Simulation summary

We ran r2SCAN on Heusler HfPd₂Al (No. 225) (at 8 GPa) and found that its average DOS within approximately ±0.2 eV of the Fermi level is 0.540 states/eV per atom and its mean Fermi velocity ⟨vF⟩ is 4.896 10⁵ m/s.
When Ti (titanium) (No. 191) (at 6 GPa) is calculated with PBEsol (remark: doubtful: the average over energy may be far from the value at the Fermi level itself, and can even change the other way), the average DOS within approximately ±0.2 eV of the Fermi level is 0.942 states/eV per atom.
When Li2MgPb (Fm-3m) is calculated with LDA, the average DOS within approximately ±0.2 eV of the Fermi level is 0.239 states/eV per atom, the mean Fermi velocity ⟨vF⟩ is 8.672 10⁵ m/s, the Voigt–Reuss–Hill shear modulus is 21.70 GPa, the VRH-averaged elastic modulus E is 54.05 GPa, the C11 is 45.29 GPa and the C12 is 30.38 GPa.
When white tin (elemental tin) (at 4 GPa) is calculated with LDA, the average DOS within approximately ±0.2 eV of the Fermi level is 0.440 states/eV per atom and the mean Fermi velocity ⟨vF⟩ is 13.34 10⁵ m/s.
When W₃Ta (No. 131) (at the lattice parameters of W₃Mo) is calculated with PBE, the average DOS within approximately ±0.2 eV of the Fermi level is 0.625 states/eV per atom.
We ran r2SCAN on RuIrAgMo (No. 156) and found that its average DOS within approximately ±0.2 eV of the Fermi level is 0.716 states/eV per atom, its mean Fermi velocity ⟨vF⟩ is 4.979 10⁵ m/s, its polarization-averaged intraband plasma energy is 6.184 eV, its ħω_p,ab is 6.924 eV, its ωp ∥ c is 4.339 eV and its direction-averaged ρλ is 7.803 10⁻¹⁶ Ω m².
When MoH₂ (molybdenum dihydride) (No. 225) is calculated with PBE, the average DOS within approximately ±0.2 eV of the Fermi level is 0.422 states/eV per atom, the mean Fermi velocity ⟨vF⟩ is 5.583 10⁵ m/s, the Voigt–Reuss–Hill shear modulus is 92.67 GPa, the VRH-averaged elastic modulus E is 242.3 GPa, the polarization-averaged intraband plasma energy is 7.217 eV and the direction-averaged ρλ is 5.693 10⁻¹⁶ Ω m².
When fluorite-type titanium(II) hydride is calculated with PW91, the average DOS within approximately ±0.2 eV of the Fermi level is 0.583 states/eV per atom and the mean Fermi velocity ⟨vF⟩ is 1.905 10⁵ m/s.
We ran PW91 on RuCuAl2 (P4/mmm) and found that its average DOS within approximately ±0.2 eV of the Fermi level is 0.308 states/eV per atom and its mean Fermi velocity ⟨vF⟩ is 6.463 10⁵ m/s.
When beta′-MgAg is calculated with r2SCAN, the average DOS within approximately ±0.2 eV of the Fermi level is 0.268 states/eV per atom and the mean Fermi velocity ⟨vF⟩ is 13.27 10⁵ m/s.
When ZrAu2In (Fm-3m) (on the lattice of ZrCu2In) is calculated with MS2, the average DOS within approximately ±0.2 eV of the Fermi level is 0.291 states/eV per atom.
When TiGe (No. 194) is calculated with PBEsol, the average DOS within approximately ±0.2 eV of the Fermi level is 0.285 states/eV per atom.
When SbAuPdSn (No. 156) is calculated with LDA, the average DOS within approximately ±0.2 eV of the Fermi level is 0.389 states/eV per atom and the mean Fermi velocity ⟨vF⟩ is 8.737 10⁵ m/s.
We ran PW91 on Y₂C (yttrium hypocarbide) (No. 166) (at 4.5 GPa) and found that its average DOS within approximately ±0.2 eV of the Fermi level is 0.918 states/eV per atom and its mean Fermi velocity ⟨vF⟩ is 2.284 10⁵ m/s.
When LaAlGe (I41md) (+3.6% biaxial strain in the (001) plane) is calculated with r2SCAN, the average DOS within approximately ±0.2 eV of the Fermi level is 0.269 states/eV per atom, the polarization-averaged intraband plasma energy is 2.203 eV, the direction-averaged ρλ is 53.79 10⁻¹⁶ Ω m², the ρ0λ within the basal plane is 45.09 10⁻¹⁶ Ω m², the c-axis resistivity–mean free path product is 87.58 10⁻¹⁶ Ω m² and the total energy per atom referenced to zero strain is 21.90 meV atom⁻¹.
We ran r2SCAN on TaVWC₂ (No. 160) (at the lattice parameters of HfVWC₂) and found that its average DOS within approximately ±0.2 eV of the Fermi level is 0.650 states/eV per atom, its polarization-averaged intraband plasma energy is 5.659 eV, its ħω_p,ab is 5.318 eV, its ωp ∥ c is 6.284 eV, its direction-averaged ρλ is 7.771 10⁻¹⁶ Ω m² and its ρ0λ within the basal plane is 8.360 10⁻¹⁶ Ω m².